1. monoclinic Al₆PAs₅ (Cm), neutral vacant arsenic site (site 1 of 5), 24-atom host supercell, chemical potentials taken from the elemental phases: DFT (LDA) E_f 3.82 eV
2. rhombohedral Sn₂CdMgO₆ (R3), neutral vacant cadmium site, 40-atom host supercell, chemical potentials taken from the elemental phases: PET-OMat-S (machine-learned potential) E_f 5.32 eV
3. cubic Ta₂Si (Fm3̄m), neutral vacant tantalum site, 24-atom cell, Si-rich growth conditions: PW91 (remark: doubtful: it includes the strain energy of another functional's geometry) E_f 0.92 eV
4. InGaSeTe (P3m1), neutral Ga vacancy (next to 1 Ga and 3 Se), 32-atom cell, from the pure elements: PET-MAD-S 1.6+D3(BJ) (machine-learned potential) E_f 2.38 eV
5. rhombohedral Al₂PAs (R3m), neutral antisite phosphorus on the arsenic sublattice, 52-atom host supercell, chemical potentials taken from the elemental phases: DFT-PBEsol (remark: doubtful: it includes the strain energy of another functional's geometry) E_f -0.27 eV
6. orthorhombic MoZrS₄ (Pmma), neutral vacant sulfur site (next to 1 Mo and 2 Zr), 24-atom host supercell, chemical potentials taken from the elemental phases: DFT (LDA) E_f 2.53 eV
7. cubic Si₅C₃ (P4̄3m), neutral carbon self-interstitial, 32-atom cell, C-rich growth conditions: DFT-PBEsol E_f 2.06 eV
8. trigonal AlGa₂As₃ (P3m1), neutral antisite aluminum on the gallium sublattice (site 2 of 4), 36-atom host supercell, chemical potentials taken from the elemental phases: PET-MAD-S 1.6 (machine-learned potential) E_f -0.34 eV
9. Ge3Si3N8 (P-6), neutral Si vacancy, 28-atom cell, from the pure elements: DFT-r2SCAN E_f 11.99 eV
10. W4SSe7 (P3m1), neutral W interstitial, 36-atom cell, from the pure elements: DFT-PBE (remark: doubtful: it includes the strain energy of another functional's geometry) E_f 4.87 eV
11. δ-Ni₂Al₃ (P3̄m1), neutral vacant nickel site, 30-atom cell, Al-rich growth conditions: DFT-PBEsol E_f 0.51 eV
12. Al2SbP (P-4m2), neutral Al-on-Sb antisite, 32-atom cell, from the pure elements: DFT-PBE E_f 2.27 eV